Task: estimate the r2SCAN meta-GGA result for a sheet of MnFeP2Se6.
Answer: net spin moment 0.89 μB per atom

Task: estimate the DFT (PBEsol) result for SrCaRu2O6 [#121].
Answer: net spin moment 0.31 μB per atom

Task: estimate the PBEsol+U result for Eu3CoO4 [Pm-3m].
Answer: net spin moment 2.83 μB per atom

Q: What does DFT (PBEsol) give for FePt2Pd [#47]?
A: The net spin moment is 0.93 μB per atom.

Task: estimate the PBE+U result for Ba2LaFe3O7 [Fmmm].
Answer: net spin moment 0.08 μB per atom

Task: estimate the DFT (PBE) result for FeCo3B4 [#6].
Answer: net spin moment 0.12 μB per atom

Task: estimate the DFT (PBEsol) result for CrHI [P63/mmc].
Answer: net spin moment 1.33 μB per atom

Q: What does r2SCAN+rVV10 give for CdCl2-type nickel dichloride?
A: The net spin moment is 0.00 μB per atom.

Task: estimate the r2SCAN meta-GGA result for Cs2CuMnF6 [#160].
Answer: net spin moment 0.10 μB per atom

Task: estimate the DFT (PBEsol) result for Mn2SeTe [#10] (-3% axial strain in the [001] direction).
Answer: net spin moment 0.00 μB per atom

Q: What does HSE06 hybrid DFT give for CoTiF6 [#225] (ε_biax = -1.5% in the (001) plane) (remark: not the ground state)?
A: The net spin moment is 0.38 μB per atom.

Task: estimate the DFT (PBEsol) result for SmMn2Si2 [I4/mmm] (-2% biaxial strain in the (001) plane).
Answer: net spin moment 1.75 μB per atom

Q: What does DFT (PBEsol) give for Fe9CoPt2 [#10]?
A: The net spin moment is 2.22 μB per atom.

Q: What does DFT (PBE) give for Fe6Co5Ni [Cmmm]?
A: The net spin moment is 2.17 μB per atom.

Q: What does DFT (PBE) give for MnFe2Pt2Co7 [#25] (under +1.5% shear between [100] and [010])?
A: The net spin moment is 1.75 μB per atom.

Task: estimate the DFT (PBEsol) result for CoZnO3 [#148] (-1% axial strain in the [0001] direction).
Answer: net spin moment 0.20 μB per atom